Calculated properties

Cl at an interstitial site in sinoite (Si₂ON₂) was studied in DFT-r2SCAN (remark: the spin is unsure; a lower state may be missing), where its N_unpaired (q = +1) equals 0.0, its N_unpaired (q = 0) equals 1, its N_unpaired (q = -1) equals 0.0 and its Cl local moment for q = 0 (PAW sphere) equals 0.52 μB.

Ir substituting for Ta in B-Ta₂O₅ was studied in DFT-r2SCAN (remark: the spin is unsure), where its N_unpaired (q = +4) equals 0.0, its N_unpaired (q = +3) equals 1, its N_unpaired (q = +2) equals 2, its N_unpaired (q = +1) equals 3, its N_unpaired (q = 0) equals 2 and its N_unpaired (q = -1) equals 1.

Au on C's site in 3C-SiC (F-43m) was studied in DFT-r2SCAN, where its N_unpaired (q = +3) equals 0.0, its N_unpaired (q = +2) equals 1, its N_unpaired (q = +1) equals 0.0, its N_unpaired (q = 0) equals 1 and its Au local moment for q = +2 (PAW sphere) equals 0.11 μB.

Within DFT-r2SCAN, Ta at an interstitial site in zinc-blende GeSi (F4̄3m, no. 216) (remark: the spin is unsure; a lower state may be missing) is found to have a N_unpaired (q = 0) of 1, a N_unpaired (q = -1) of 0.0 and a Ta local moment for q = 0 (PAW sphere) of 0.30 μB.

B substituting for Cu in cuprite Cu₂O was studied in DFT-r2SCAN, where its N_unpaired (q = +2) equals 0.0, its N_unpaired (q = +1) equals 1, its N_unpaired (q = 0) equals 0.0 and its B local moment for q = +1 (PAW sphere) equals 0.10 μB.

Within DFT-r2SCAN, Na at an interstitial site in beta-MoSi₂ (remark: a lower state may be missing) is found to have a N_unpaired (q = +1) of 0.0, a N_unpaired (q = 0) of 1 and a Na local moment for q = 0 (PAW sphere) of 0.00 μB.

Within DFT-r2SCAN, N on O's site in HfO2 (Pca21) (on the 4a site with 3 Hf + 1 O neighbours at a mean 2.21 Å) is found to have a N_unpaired (q = +5) of 0.0, a N_unpaired (q = +4) of 1, a N_unpaired (q = +3) of 0.0, a N_unpaired (q = +2) of 1, a N_unpaired (q = 0) of 1 and a N_unpaired (q = -1) of 0.0.

Within DFT-r2SCAN, C substituting for O in wurtzite ZnO (P6₃mc, no. 186) (remark: the spin is unsure) is found to have a N_unpaired (q = +4) of 0.0, a N_unpaired (q = +3) of 1, a N_unpaired (q = +1) of 3, a N_unpaired (q = 0) of 2, a N_unpaired (q = -1) of 1 and a C local moment for q = +3 (PAW sphere) of 0.24 μB.

Pt at an interstitial site in cubic GaAs was studied in DFT-r2SCAN (remark: the spin is unsure; a lower state may be missing), where its N_unpaired (q = +1) equals 1, its N_unpaired (q = 0) equals 0.0 and its Pt local moment for q = +1 (PAW sphere) equals 0.16 μB.

Ge substituting for P in zinc-blende GaP (F4̄3m, no. 216) was studied in DFT-r2SCAN, where its N_unpaired (q = 0) equals 1, its N_unpaired (q = -1) equals 0.0 and its Ge local moment for q = 0 (PAW sphere) equals 0.13 μB.

Ti substituting for Si in β-Si₃N₄ (P6₃/m, no. 176) was studied in DFT-r2SCAN (remark: the spin is unsure), where its N_unpaired (q = 0) equals 0.0, its N_unpaired (q = -1) equals 1 and its Ti local moment for q = -1 (PAW sphere) equals 0.79 μB.

Within DFT-r2SCAN, Mo at an interstitial site in zinc-blende ZnSe (remark: the spin is unsure; a lower state may be missing) is found to have a N_unpaired (q = +3) of 3, a N_unpaired (q = +2) of 2, a N_unpaired (q = +1) of 1, a N_unpaired (q = 0) of 0.0, a Mo local moment for q = +3 (PAW sphere) of 2.40 μB and a Mo local moment for q = +2 (PAW sphere) of 1.61 μB.

Within r2SCAN+rVV10, C substituting for O in alpha-SnO is found to have a N_unpaired (q = -1) of 1, a N_unpaired (q = -2) of 0.0 and a C local moment for q = -1 (PAW sphere) of 0.09 μB.

Within r2SCAN+rVV10, Ni substituting for W in 2H-WSe₂ (P6₃/mmc, no. 194) is found to have a N_unpaired (q = +1) of 1, a N_unpaired (q = -1) of 1, a Ni local moment for q = +1 (PAW sphere) of 0.07 μB and a Ni local moment for q = -1 (PAW sphere) of 0.06 μB.

Within DFT-r2SCAN, La substituting for Ga in rhombohedral GaInZnO₄ (R3m, no. 160) is found to have a N_unpaired (q = +1) of 1 and a N_unpaired (q = 0) of 0.0.

Within DFT-r2SCAN, Si at an interstitial site in rhombohedral AlF₃ (remark: the spin is unsure; a lower state may be missing) is found to have a N_unpaired (q = +2) of 0.0, a N_unpaired (q = 0) of 0.0, a N_unpaired (q = -1) of 1 and a N_unpaired (q = -2) of 0.0.

Within r2SCAN+rVV10, In substituting for As in monoclinic As₂Se₃ (P2₁/c, no. 14) (4e site, 3-fold Se coordination, ⟨d⟩ = 2.42 Å) (remark: a lower state may be missing) is found to have a N_unpaired (q = -1) of 1, a N_unpaired (q = -2) of 0.0 and an In local moment for q = -1 (PAW sphere) of 0.24 μB.

Cd substituting for Al in zinc-blende AlAs was studied in DFT-r2SCAN, where its N_unpaired (q = 0) equals 1 and its N_unpaired (q = -1) equals 0.0.

Within DFT-r2SCAN, Cr substituting for Ba in rhombohedral TiBaO₃ is found to have a N_unpaired (q = +4) of 0.0, a N_unpaired (q = +3) of 1, a N_unpaired (q = +1) of 3, a N_unpaired (q = 0) of 4, a Cr local moment for q = +3 (PAW sphere) of 1.06 μB and a Cr local moment for q = +1 (PAW sphere) of 2.66 μB.

Within DFT-r2SCAN, Li on Ti's site in anatase TiO2 (I41/amd) (remark: the spin is unsure) is found to have a N_unpaired (q = +2) of 3, a N_unpaired (q = +1) of 2, a N_unpaired (q = 0) of 1, a N_unpaired (q = -1) of 0.0 and a N_unpaired (q = -3) of 0.0.

Ir on B's site in h-BN (P63/mmc) was studied in r2SCAN+rVV10 (remark: the spin is unsure), where its N_unpaired (q = +2) equals 0.0, its N_unpaired (q = +1) equals 1, its N_unpaired (q = 0) equals 0.0, its N_unpaired (q = -1) equals 1, its N_unpaired (q = -3) equals 1 and its Ir local moment for q = +1 (PAW sphere) equals 0.51 μB.

Within DFT-r2SCAN, Ni on Sr's site in cubic SrTiO3 (Pm-3m) is found to have a N_unpaired (q = +2) of 0.0, a N_unpaired (q = +1) of 1, a N_unpaired (q = -1) of 1, a Ni local moment for q = +1 (PAW sphere) of 0.88 μB and a Ni local moment for q = -1 (PAW sphere) of 0.90 μB.

B substituting for O in cubic Y₂O₃ was studied in DFT-r2SCAN, where its N_unpaired (q = +5) equals 0.0, its N_unpaired (q = +4) equals 1, its N_unpaired (q = +3) equals 0.0, its N_unpaired (q = +2) equals 1, its N_unpaired (q = 0) equals 1 and its N_unpaired (q = -1) equals 0.0.

Within DFT-r2SCAN, W at an interstitial site in alpha-Ge (remark: the spin is unsure; a lower state may be missing) is found to have a N_unpaired (q = +1) of 1, a N_unpaired (q = 0) of 0.0 and a W local moment for q = +1 (PAW sphere) of 0.50 μB.

Within DFT-r2SCAN, Re substituting for Sc in monoclinic Al₇ScN₈ (Cm, no. 8) (alloy with ordered site occupancies) (remark: the spin is unsure) is found to have a N_unpaired (q = +4) of 0.0, a N_unpaired (q = +3) of 1, a N_unpaired (q = +2) of 2, a N_unpaired (q = +1) of 1, a N_unpaired (q = 0) of 0.0 and a N_unpaired (q = -2) of 0.0.

Within DFT-r2SCAN, Zn on Pb's site in tetragonal PbTiO3 (P4mm) is found to have a N_unpaired (q = +1) of 1 and a N_unpaired (q = 0) of 0.0.

Within DFT-r2SCAN, Ca substituting for Ge in tetragonal GeSi₃ (P4̄m2, no. 115) (alloy with ordered site occupancies) is found to have a N_unpaired (q = +1) of 1, a N_unpaired (q = 0) of 0.0, a N_unpaired (q = -1) of 1 and a N_unpaired (q = -2) of 0.0.

Within DFT-r2SCAN, Cr substituting for Ga in α-Ga₂O₃ is found to have a N_unpaired (q = +3) of 0.0, a N_unpaired (q = +2) of 1, a N_unpaired (q = +1) of 2, a N_unpaired (q = 0) of 3, a Cr local moment for q = +2 (PAW sphere) of 1.11 μB and a Cr local moment for q = +1 (PAW sphere) of 1.88 μB.

Sb on Al's site in zinc-blende AlP (F-43m) was studied in DFT-r2SCAN, where its N_unpaired (q = +2) equals 0.0, its N_unpaired (q = +1) equals 1, its N_unpaired (q = 0) equals 0.0 and its Sb local moment for q = +1 (PAW sphere) equals 0.11 μB.

Within DFT-r2SCAN, As substituting for S in cubic CdS (F4̄3m, no. 216) (remark: the spin is unsure) is found to have a N_unpaired (q = +3) of 0.0, a N_unpaired (q = +2) of 1, a N_unpaired (q = 0) of 1, a N_unpaired (q = -1) of 0.0 and an As local moment for q = +2 (PAW sphere) of 0.27 μB.

Within r2SCAN+rVV10, Mg at an interstitial site in 2H-MoS₂ (remark: a lower state may be missing) is found to have a N_unpaired (q = +2) of 0.0, a N_unpaired (q = +1) of 1, a N_unpaired (q = 0) of 0.0 and a Mg local moment for q = +1 (PAW sphere) of 0.04 μB.

Zn substituting for In in bixbyite In₂O₃ (Ia3̄, no. 206) (substitutional on Wyckoff letter d (multiplicity 24), surrounded by 6 oxygen atoms averaging 2.19 Å away) was studied in DFT-r2SCAN (remark: the spin is unsure), where its N_unpaired (q = +2) equals 1, its N_unpaired (q = +1) equals 0.0, its N_unpaired (q = 0) equals 1, its N_unpaired (q = -1) equals 0.0, its Zn local moment for q = +2 (PAW sphere) equals 0.08 μB and its Zn local moment for q = 0 (PAW sphere) equals 0.10 μB.